Calculated properties

otherwise H-covered 4H-SiC(000-1) with bilayer steps, reaction SiHCl3(g) → SiHCl2* + Cl* (dissociative adsorption; SiHCl2 goes to the C atom and Cl to the Si atom) at an atom of a step's edge and the lower terrace's nearest (bare Si and bare C), 2.62 nm² cell by r²SCAN+rVV10 -> length of the newly formed Si-C bond in the product 1.94 Å, length of the newly formed Cl-Si bond in the product 2.12 Å
H in place of one Si atom 3.0 Å below the Si-terminated NiSi2(111) surface, H sits at the side of the vacancy, whose formation is included by rev-vdW-DF2 -> vertical offset of H above the highest atoms of the clean substrate -2.76 Å, off-center displacement of H 1.13 Å, distance between H and the closest Ni atom 1.58 Å, distance between H and the closest Si atom 1.71 Å, Bader effective charge of H -0.35 e, largest host-lattice atomic displacement u_max 0.14 Å
bixbyite Y2O3, interstitial Ag atom by DFT (r2SCAN) -> dNN(Ag–O) at q = +3 2.23 Å, dNN(Ag–O) at q = +1 2.37 Å
Si(100)-(2×1), with one H on each dimer atom, C atom (in C5H9O2; bonded to 3 H and C; one of 2 alike) of reacted acetylacetone (enol) (turned into C5H9O2 (with H from the slab, on Si)), coverage 0.85 per nm² by r²SCAN ΔSCF on r²SCAN+rVV10 geometries (remark: not checked against measurements; other products may be lower) -> carbon 1s core-electron binding energy shift (ΔCEBE) relative to the C site bonded to 3 H and one C in gaseous H(acac), 1.50 Å from its non-hydrogen neighbor -1.66 eV, initial-state part of the C 1s shift (relative to C bonded to 3 H and C in gaseous Hacac, 1.50 Å from its heavy neighbour) -0.16 eV, final-state (screening) part of the C 1s shift (relative to C bonded to 3 H and C in gaseous Hacac, 1.50 Å from its heavy neighbour) -1.50 eV
LuPt2Si2 [I4/mmm], geometry optimized at the r²SCAN level by DFT (PBEsol) -> ρ₀λ product along a (constant mean free path approximation) 12.4 ×10⁻¹⁶ Ω m², resistivity–mean free path product for transport along c, constant-λ approximation 9.21 ×10⁻¹⁶ Ω m², ρλ product (constant mean free path, from the direction-averaged conductivity) 11.1 ×10⁻¹⁶ Ω m²
Ir [Fm-3m], randomly placed interstitial B atoms, 12.0 per 100 lattice sites by DFT (PBEsol) -> typical nearest-neighbor distance d(B–B) 2.82 Å, typical dNN(B→Ir) 2.04 Å, typical nearest-neighbor distance d(Ir–Ir) 2.65 Å
Mo(CO)6 adsorbed on α-cristobalite SiO2(101) with 2.4 OSiMe3 and 2.4 OH per nm², coverage 0.61 per nm², intact by r²SCAN+rVV10 (remark: one of several forms of this termination) -> Q_Bader(adsorbate), net -0.03 e, adsorption-induced vacuum level shift 0.08 eV
reaction dmap* → CH3CHCH2N(CH3)CH3* + O* on Al-terminated θ-CuAl2(001), dmap: 1-dimethylamino-2-propoxide by optB88-vdW//rev-vdW-DF2 (remark: the same calculation in rev-vdW-DF2 missed its lab check; a structure isn't fully relaxed) -> reaction barrier measured from the adsorbed reactant 0.94 eV